HgPb4TeSe4 (space group #87) / HSE06 hybrid DFT / calculated bandgap: 0.00 eV
Cu2Ta (space group #71) / rVV10 / calculated bandgap: 0.00 eV
BeHg2CdS4 (space group #8) / r²SCAN+rVV10 / calculated bandgap: 0.95 eV
Ga3BP4 (space group #115), +2.25% biaxial (001) strain at constant perpendicular cell length / DSH / calculated bandgap: 1.56 eV
MgRbSbI6 (space group #149), at a pressure of 6 GPa / HSE06 hybrid DFT / calculated bandgap: 2.75 eV
AgRbSb2S4 (space group #5), at the lattice parameters of RbKSb2S4 / HSE06 hybrid DFT (remark: doubtful: a control may not isolate what it is meant to, or may not be quite as described) / calculated bandgap: 2.26 eV
ordered Mg0.5Zn0.5Se0.25Te0.75 (space group #115), at the lattice parameters of Cd2Zn2SeTe3 / r2SCAN meta-GGA / calculated bandgap: 2.12 eV
Zn4NiPtLa2 (space group #38) / HSE12 / calculated bandgap: 0.00 eV
manganese metasilicate (MnSiO3) (space group #148), under biaxial strain of +1.6% in the (0001) plane / r²SCAN+rVV10 / calculated bandgap: 3.63 eV
Pb3S2BrCl (space group #8) / HSE06 hybrid DFT / calculated bandgap: 2.13 eV
AlSiCN (space group #156), under biaxial strain of -3% in the (11-20) plane / HSE12s / calculated bandgap: 4.20 eV
Au4Ti (space group #87) / HISS / calculated bandgap: 0.00 eV
RhBiCl6 (space group #5), at the lattice parameters of BiRhBr6 / rVV10 / calculated bandgap: 1.29 eV
Lu4TeS5 (space group Pm) / DFT (PBEsol) / calculated bandgap: 0.38 eV
platinum monoboride (PtB) (space group #62), at the lattice parameters of NiB / HSE06 hybrid DFT / calculated bandgap: 0.00 eV
Al3NiMo2 (space group #166) / HSE06 hybrid DFT / calculated bandgap: 0.00 eV